Computed values

At the PBEsol level, molybdenum on the copper site (Mo_{Cu}) in CuAl2 (copper dialuminide) (I4/mcm) (remark: not checked against measurements) shows a formation energy relative to the most stable Mo site in the extreme Cu-rich limit, where a native defect has zero formation energy of 0.92 eV, a formation energy relative to the most stable Mo site in the extreme Al-rich limit, where a native defect has zero formation energy of 0.00 eV and a ΔEf relative to the most stable Mo site (midpoint chemical potentials) of 0.25 eV. According to PBEsol, molybdenum on the aluminum site (Mo_{Al}) in RuAl (ruthenium aluminide) (Pm-3m) (remark: not checked against measurements) has a formation energy relative to the most stable Mo site in the extreme Ru-rich limit, where a native defect has zero formation energy of 0.00 eV, a formation energy relative to the most stable Mo site in the extreme Al-rich limit, where a native defect has zero formation energy of 0.00 eV and a ΔEf relative to the most stable Mo site (midpoint chemical potentials) of 0.00 eV. According to PBEsol, molybdenum on the scandium site (Mo_{Sc}) in Al3Sc (scandium trialuminide) (Pm-3m) (remark: not checked against measurements) has a formation energy relative to the most stable Mo site in the extreme Al-rich limit, where a native defect has zero formation energy of 0.00 eV, a formation energy relative to the most stable Mo site in the extreme Sc-rich limit, where a native defect has zero formation energy of 1.62 eV and a ΔEf relative to the most stable Mo site (midpoint chemical potentials) of 0.00 eV. According to r2SCAN, molybdenum in an interstitial position (Mo_{i}) in CoSi2 (cobalt disilicide) (Fm-3m) (remark: not checked against measurements) has a formation energy relative to the most stable Mo site in the extreme Co-rich limit, where a native defect has zero formation energy of 0.00 eV, a formation energy relative to the most stable Mo site in the extreme Si-rich limit, where a native defect has zero formation energy of 0.00 eV and a ΔEf relative to the most stable Mo site (midpoint chemical potentials) of 0.00 eV. According to RPBE, Mo on Ni's site in NiAl (Pm-3m) (remark: not checked against measurements) has a formation energy relative to the most stable Mo site in the extreme Ni-rich limit, where a native defect has zero formation energy of 0.59 eV, a formation energy relative to the most stable Mo site in the extreme Al-rich limit, where a native defect has zero formation energy of 0.00 eV and a ΔEf relative to the most stable Mo site (midpoint chemical potentials) of 0.00 eV. According to PBEsol, Mo on Ti's site in TiSi2 (Fddd) (with a the shortest axis and c the longest) (remark: not checked against measurements) has a formation energy relative to the most stable Mo site in the extreme Ti-rich limit, where a native defect has zero formation energy of 0.00 eV, a formation energy relative to the most stable Mo site in the extreme Si-rich limit, where a native defect has zero formation energy of 0.00 eV and a ΔEf relative to the most stable Mo site (midpoint chemical potentials) of 0.00 eV.